DFT results

* half-Heusler NiZnSb, r²SCAN geometry: PBEsol ballistic-limit conductance per cross-sectional area, current crossing the (001) plane 0.754 ×10¹⁵ S/m², ballistic-limit conductance per cross-sectional area, current crossing the (110) plane 0.742 ×10¹⁵ S/m², ballistic-limit conductance per cross-sectional area, current crossing the (111) plane 0.779 ×10¹⁵ S/m²
* 6-atom Ru nanocluster on the hydroxylated α-Al<sub>2</sub>O<sub>3</sub>(0001) surface carrying 15.3 bridging OH per nm², most stable configuration found, no reaction with the surface: HSE06+D3(BJ)//r2SCAN+rVV10 (remark: the same calculation in r2SCAN+rVV10 missed its lab check; the program warned about an electronic state) E<sub>b</sub>/n relative to isolated gas-phase atoms (positive = bound) 3.04 eV, dissociation energy into adsorbed 4-atom and 2-atom clusters 4.14 eV
* Ge3≡Ge• dangling bond near the GeO<sub>2</sub>/Ge(001) interface, 0.9 Å into the Ge from interface 1, total charge 0, reaction: Ge-H + HF → Ge-F + H2: HSE06 (remark: one path at one site in one model; may include a change elsewhere in the stack; not checked against measurements) forward reaction barrier 1.77 eV, reverse barrier 1.45 eV, E<sub>FS</sub> − E<sub>IS</sub> 0.32 eV
* layered hexagonal (held flat) GaN with Y on 8.33% of the cation sites, clamped to the wurtzite phase's (0001) plane at 0% biaxial strain, one quasi-random Ga44Y4N48 cell: LDA (remark: not checked against measurements) a-axis length 3.206 Å, unit-cell parameter c 5.056 Å
* Mo Σ5 (001) twist GB (bcc) with Ru, areal solute density 1/0.99 nm⁻²: RPBE (remark: only its sign in r2SCAN was checked against measurements) free-surface minus interface segregation energy per solute atom (Rice-Wang, negative = embrittling), with the solute at its as-cleaved surface site 0.26 eV
* non-crystalline Si<sub>3</sub>N<sub>4</sub> with 4.3 surface NH<sub>2</sub> and 4.3 surface NH per square nanometer, reaction N-H* + Hf(NMe2)4 → N-Hf(NMe2)3* + HNMe2 (Hf(NMe2)4 = tetrakis(dimethylamido)hafnium) at a full inhibitor layer of dichlorodimethylsilane (bound by SiMe2Cl2 + H* → SiC2H6Cl* + HCl; 2.6 per nm²), simulation cell cross-section 1.16 nm²: rev-vdW-DF2//r2SCAN+rVV10 (remark: not checked against measurements; its edge-sharing tetrahedra may be unusually reactive; one patch of a glass that a learned potential made; the slab has a lower form) E<sub>TS</sub> − E(separated reactants) 1.25 eV, energy barrier with respect to the adsorbed state 1.93 eV, ΔE<sub>TS</sub> = E<sub>TS</sub>(with inhibitor) − E<sub>TS</sub>(without inhibitor), best site on each surface 1.89 eV, ΔE, separated reactants → adsorbed products 1.20 eV, reaction energy from the separated reactants to the separated products 0.54 eV
* an adlayer of atomic I on Ir(111), 1.03 nm² cell: rev-vdW-DF2 work function Φ at 1.0 nm⁻² 5.18 eV, Bader net charge per adsorbed species (mean) at 1.0/nm² 0.08 e, work function Φ at 1.9 nm⁻² 4.78 eV, Bader net charge per adsorbed species (mean) at 1.9/nm² 0.05 e, work function Φ at 2.9 nm⁻² 4.50 eV, Bader net charge per adsorbed species (mean) at 2.9/nm² 0.02 e
* amorphous HfO<sub>2</sub> with 6.7 OH/nm², tetrakis(dimethylamido)hafnium adsorbed on a full inhibitor layer of pivalic acid (bound by tBuCOOH + OH* → C5H9O2* + H2O; 3.3 per nm²), less one molecule per cell,, simulation cell cross-section 1.19 nm²: transition-state theory on r2SCAN+rVV10 (remark: not checked against measurements; one patch of a glass that a learned potential made; with estimated vibrations) Arrhenius activation energy E<sub>a</sub>,des for desorption of the intact molecule, T = 250 °C 0.93 eV, log10 A (s⁻¹), molecular desorption, 250 °C 19.1, log10 k<sub>des</sub> (k<sub>des</sub> in s⁻¹) for desorption of the intact molecule at 150 °C 7.9, log10 k<sub>des</sub> (k<sub>des</sub> in s⁻¹) for desorption of the intact molecule at 250 °C 10.1, log10 k<sub>des</sub> (k<sub>des</sub> in s⁻¹) for desorption of the intact molecule at 350 °C 11.5
* the gas-phase reaction AsEt → As + Et: ωB97M-V//PBE0-D3(BJ) bond strength as the dissociation enthalpy at T = 298 K 221.8 kJ/mol, Gibbs free energy change of the reaction at 298 K and 1 bar 183 kJ/mol, Gibbs free energy change of the reaction at 500 K and 1 bar 156 kJ/mol, Gibbs free energy change of the reaction at 700 K and 1 bar 129 kJ/mol
* gaseous SnMe3(tBu), name: (tert-butyl)trimethyltin: PBE0-D3(BJ)//ωB97X-D3(BJ) (remark: not checked against measurements) first vertical ionization energy 8.30 eV, adiabatic ionisation energy 7.41 eV
* amorphous InGaZnO4 of low density (5.24 g/cm³), In atom (bonded to 5 O and 1 H; to 6 O without the defect; 2.19 Å from the defect) at an O vacancy holding two H (charge +2; as one H on metal and a hydroxyl; the missing O was bonded to 2 In and 2 Zn; nearest metals In at 2.0 Å, In at 2.2 Å, Zn at 2.2 Å, Zn at 2.3 Å and Ga at 3.4 Å): r²SCAN (remark: not checked against measurements; a learned potential made the glass; without the cell's charged background, about 0.2 eV higher per unit of positive charge; with the core hole its sign may differ) initial-state ΔBE(In 1s) vs. the In mean in the defect-free film -0.20 eV, initial-state contribution to the In 1s binding energy shift, referenced to the same atom with no defect present 0.38 eV
* alpha-quartz silicon(IV) oxide, V<sub>O</sub>, charge 0, atom: Si with 3 O at 1.63 to 1.64 Å and 1 Si at 2.41 Å, 1.4 Å from the defect: HSE06 ΔSCF on r2SCAN geometries (remark: such values missed their lab check; the frozen core may make Si's shifts 10 to 20% too large) change in silicon 2p binding energy from its perfect-crystal value -0.60 eV